DFT results

hybrid DFT (HSE06) run on AlW2Mo3 (space group P4/mmm, tetragonal) finished: mean atomic volume = 15.4 Å³/atom
DFT (r2SCAN) run on AlIn3As3P (space group R3m, rhombohedral) (remark: without LO-TO splitting) finished: highest phonon wavenumber at q = 0 (without LO–TO splitting) = 423 cm-1
PET-OMat-S (machine-learned potential) run on Sn8Eu3Ca (space group P-3m1, trigonal) finished: E_form = -0.50 eV atom⁻¹
hybrid DFT (HSE06) run on RhIrNb2 (space group P4/mmm, tetragonal) (remark: doubtful: it includes the strain energy of another functional's geometry) finished: E_form = -0.60 eV atom⁻¹